Task: estimate the optB86b-vdW result for Y<sub>3</sub>Sc<sub>2</sub>InN<sub>6</sub> [P2/m] (remark: doubtful: it includes the strain energy of another functional's geometry).
Answer: energy of mixing from Sc5InN6 and Y5InN6 in the P2/m structure 52.65 meV/atom